At the r2SCAN+D3(BJ) level, the (100) surface of Rb2N3I [P4/mbm] (15.5 Å film) (remark: doubtful: it includes the strain energy of another functional's geometry) shows a surface energy of 0.2 J/m².
At the r2SCAN+SOC level, Pb₂Mg₂Se₃Te(0 1 0) surface [P1, no. 1] (8.3 Å thick layer) (remark: doubtful: it includes the strain energy of another functional's geometry) shows a surface energy of 0.3 J/m².
According to r²SCAN, AlB2-type vanadium diboride(10-11) surface (3.9 Å thick layer) has a surface energy of 2.5 J/m².
According to MACE-MPA-0 (machine-learned potential), the (11-20) surface of BaIrNiZn [R3m] (6.4 Å film) (remark: doubtful: the cells may differ in a second way, such as a distortion that only some of them made, so their differences needn't come from the stated change) has a surface energy of 0.9 J/m².
According to SevenNet-l3i5 (machine-learned potential), the (100) surface of Sn2Te5 [C2/m] (11.7 Å film) has a surface energy of 0.1 J/m².
At the GGA-PBEsol level, the (100) surface of Ir2CuO6 [P42/mnm] (8.9 Å film) shows a surface energy of 1.6 J/m².
At the HSE level, the (010) surface of Ba2RuO2Se2 [C2/m] (10.0 Å film) (remark: doubtful: it includes the strain energy of another functional's geometry) shows a surface energy of 0.6 J/m².
At the GGA-PBEsol level, the (100) surface of Ca2IrPdZn [Imm2] (4.2 Å film) shows a surface energy of 1.2 J/m².
According to r²SCAN, the (010) surface of AgCuNiSn [Ama2] (13.4 Å film) has a surface energy of 0.9 J/m².
At the GGA-PBEsol level, beta-thulium disilicate(1 1 0) surface (5.3 Å thick layer) (remark: not the ground state) shows a surface energy of 1.1 J/m².
At the PET-OMat-S (machine-learned potential) level, TiScSi(0 0 1) surface [P4/nmm, no. 129] (21.5 Å thick layer) shows a surface energy of 0.8 J/m².
At the r2SCAN+SOC level, the (010) surface of Hf3Ti2C2N3 [Imm2] (6.7 Å film) (remark: doubtful: it includes the strain energy of another functional's geometry) shows a surface energy of 1.6 J/m².
At the LDA level, Al₆Ga₂Co(0 0 1) surface [Immm, no. 71] (12.4 Å thick layer) (remark: doubtful: it includes the strain energy of another functional's geometry) shows a surface energy of 1.1 J/m².
According to HSE12s, Cu₅Co₂(1 0 0) surface [C2/m, no. 12] (8.2 Å thick layer) (remark: doubtful: it includes the strain energy of another functional's geometry) has a surface energy of 1.2 J/m².
According to GGA-PBEsol, GaZn₃La₄(11-20) surface [R-3m, no. 166] (5.2 Å thick layer) has a surface energy of 0.9 J/m².
According to r²SCAN, ZrTl₄Te₄(1 1 0) surface [C2/m, no. 12] (16.2 Å thick layer) has a surface energy of 0.3 J/m².